Simulation summary

| Compound | Space group | System | Theory | Result |
|---|---|---|---|---|
| Sr2Cu2NiO2Se2 | I4/mmm | - | r2SCAN | lowest zone-center optical phonon frequency (negative if imaginary) 66.39 cm⁻¹ |
| CuAgSe₄O₁₀ | P-1, #2 | - | rVV10 | lowest zone-center optical phonon frequency (negative if imaginary) 59.02 cm⁻¹ |
| ZrPt₂S₂Se₄ | C2/m, #12 | - | r²SCAN+rVV10 | lowest zone-center optical phonon frequency (negative if imaginary) -61.10 cm⁻¹ |
| B8 AlP | - | - | PBEsol | lowest zone-center optical phonon frequency (negative if imaginary) 187.8 cm⁻¹ |
| Cd2Hg2ZnSe5 | R3m | - | r2SCAN | lowest zone-center optical phonon frequency (negative if imaginary) 17.28 cm⁻¹ |
| TlHgFCl2 | P21/m | - | rVV10 | lowest zone-center optical phonon frequency (negative if imaginary) 12.08 cm⁻¹ |
| Zn₅S₄Te | R3m, #160 | - | r2SCAN | lowest zone-center optical phonon frequency (negative if imaginary) 37.89 cm⁻¹; lattice contribution to the thermal conductivity normal to the c axis at 300 K 11.98 W/(m·K) |
| MgMoN2 | P63/mmc | +1.5% biaxial strain in the (10-10) plane | HSE06 | lowest zone-center optical phonon frequency (negative if imaginary) 114.8 cm⁻¹ |